Computed values

| Compound | Symmetry | System | Functional | Remark | Valence band maximum below the vacuum level [eV] |
|---|---|---|---|---|---|
| Ga₄AlN₂P₃ | - | (112̄0) thin film, thickness ≈ 7 Å, indices referred to the ordered cell | r²SCAN | - | 5.63 |
| HfZr2S6 | R-3 | sheet, 1 layer | HSE06+D3 | - | 7.06 |
| Pb4SnSe5 | C2/m | (100) surface, 6.2 Å film | HSE | - | 4.69 |
| InGaAl3P5 | R3m | (11-20) surface, 5.9 Å film | GGA-PBEsol | - | 5.56 |
| PbHfO₃ | P2₁/m, monoclinic | (010) facet, 8.6 Å thin film | TASK | - | 5.29 |
| SrTcO₃ | - | (110) thin film, approximately 10 Å thick, indexed in the ordered unit cell, with Se on the outermost O sites | r²SCAN | - | 4.56 |
| Hf₃Zr₂Se₁₀ | C2/m, monoclinic | 2D slab, 1L nanosheet | vdW-DF3-opt1 | - | 5.74 |
| Sc₆PtSe₅ | C2/m, monoclinic | (010) facet, 11.5 Å thin film | HSE | - | 3.07 |
| NaCN₄H₃O | Pmma, orthorhombic | 2D slab, 2 ML | r²SCAN | - | 6.98 |
| cubic BaF2 | Fm-3m | (110) surface, 6.5 Å film | PBEsol+D3 | doubtful: the pseudopotential, basis or grid may have caused an error | 5.81 |
| InSe₂ | C2/m, monoclinic | 2D slab, 3 ML | HLE16 | - | 7.18 |
| K2NiF4-type Sr₂TiO₄ | - | (100) facet, 9.7 Å thin film | r²SCAN+SOC | - | 4.12 |
| RbInP | C2/m | (010) surface, 6.2 Å film | optPBE-vdW | - | 2.99 |
| ZrP2O6F2 | - | sheet | HISS | - | 9.96 |
| perovskite NaCoF₃ | - | (100) facet, 8.4 Å thin film | r²SCAN | not the ground state | 5.42 |
| GaAlAsSb | Pmc2₁, orthorhombic | (010) facet, 7.2 Å thin film | WC | - | 4.54 |